Simulation summary

formula; case; functional; shortest B-Rh contact [angstrom]; net Bader charge of the B solute atom [e]; additional expansion perpendicular to the boundary plane vs. the clean boundary [angstrom]
B impurity in a Σ3 [11̄0](112) symmetric tilt boundary of FCC Rh; interstitial, 1.41 solute atoms per nm²; r²SCAN; 2.08; 0.20; 0.07